YMnCoGe2 (I-4m2, tetragonal) | LDA | magnetic moment: 0.4 Bohr magnetons per atom
In2BiS (R-3m) | r2SCAN | atomic volume: 26 Å³/atom
CaZn2O3 (Pmmn, orthorhombic) | PBEsol+D3 (remark: doubtful: it includes the strain energy of another functional's geometry) | ΔH_f: -1.9 eV atom⁻¹
Pt7Sn (Fm-3m, cubic) | HSE06 | DOS near E_F (about ±0.2 eV): 0.783 states/eV per atom
YCrPt6 (P4/mmm) | PBEsol | lowest Γ-point phonon frequency excluding acoustic modes (imaginary reported as negative): 82.74 1/cm
IrCo2CuGa4 (R-3m, rhombohedral) | MACE-MPA-0 (machine-learned potential) | atomic volume: 13 Å³/atom
dolomite-type MgCdC2O6 (R-3, rhombohedral) | MACE-MPA-0 (machine-learned potential) | bulk modulus B: 101 GPa
Ga4PBi3 (R3m, rhombohedral) | PET-MAD-S 1.6 (machine-learned potential) | elastic stiffness c44: 25.98 GPa | ν_VRH: 0.257 | isotropic aggregate V_P: 3.543 km/s | transverse acoustic velocity v_T in polycrystalline form: 2.026 km/s | Debye temperature from elastic wave velocities: 218.0 K
BaLaSn2O6 (P4/mmm) | r2SCAN | ⟨d_NN⟩: 2.248 angstrom | lattice parameter along the a axis: 4.179 angstrom | unit-cell edge length c: 8.389 angstrom | average distance from the Sn site to its 6 nearest neighbors: 2.097 angstrom
In2AlP2As (P3m1, trigonal), +1.6% biaxial strain in the (0001) plane, other dimensions held | GFN1-xTB (tight binding) | E_strain: 5.483 meV per atom | mean biaxial stress (tension positive): 2.137 GPa
nickel trialuminide (P63/mmc, hexagonal), on the lattice of IrAl3 | rSCAN | DOS near E_F (about ±0.2 eV): 0.503 states/eV per atom
In2NBi (P4/nmm, tetragonal), on the lattice of La2NBi | r2SCAN | DOS near E_F (about ±0.2 eV): 0.623 states/eV per atom